Computed values

FeGa2Se4 [I-42m] | PBE | density of states within about 0.4 eV of the Fermi level: 0.316 states/eV per atom | largest spin moment on one atom: 3.169 μB